Simulation summary

rhombohedral Pb$_5$S$_2$Se$_3$ (R$\bar{3}$m) was studied in DFT-HSE06 (remark: doubtful), where its electron effective mass equals 0.15 electron masses.

monoclinic Ba$_2$SrZnS$_4$ (P2/m) was studied in DFT-HSE06, where its electron effective mass equals 0.25 electron masses.

Within r²SCAN+D3(BJ), ZnAlAsS (R3m) is found to have an electron effective mass of 0.20 electron masses.

CsNaI2 (P4/nmm) was studied in DFT-r2SCAN (remark: doubtful: two programs disagree under PBEsol), where its electron effective mass equals 0.34 electron masses.

monoclinic SiC$_3$N$_4$ (Pm) was studied in PBEsol+D3, where its electron effective mass equals 0.73 electron masses.

Within SCAN, cubic BaAsO$_3$ (Fm$\bar{3}$m) is found to have an electron effective mass of 0.25 electron masses.

monoclinic Ti$_3$N$_4$ (C2/m) was studied in TASK, where its electron effective mass equals 0.65 electron masses.

hexagonal CsCdSb (P6$_3$/mmc) was studied in PBEsol+D3(BJ) (remark: doubtful: the gap is so narrow that the bands may be inverted), where its electron effective mass equals 0.03 electron masses.

Within HISS, triclinic MgCdZnSe$_2$S (P1) is found to have an electron effective mass of 0.19 electron masses.

Within r²SCAN+D3(BJ)-ATM, Cu2CdSiSe4 (I-42m) is found to have an electron effective mass of 0.11 electron masses.

monoclinic AgAuS (P2$_1$/m) was studied in DFT (LDA) (remark: doubtful: the gap is so narrow that the bands may be inverted), where its electron effective mass equals 0.07 electron masses.

Within DFT-PBEsol, NaZn2AlSe3S (Cm) is found to have an electron effective mass of 0.16 electron masses.

Within DFT-PBEsol, trigonal Sc$_2$AlF$_9$ (P$\bar{3}$m1) (remark: doubtful) is found to have an electron effective mass of 3.26 electron masses.

Within rSCAN, BeAg2I3Br (#8) is found to have an electron effective mass of 0.27 electron masses.

Within DFT-r2SCAN, trigonal RbCaSbI$_6$ (P312) is found to have an electron effective mass of 1.15 electron masses.

Al3PAsSb (P3m1) was studied in WC, where its electron effective mass equals 0.32 electron masses.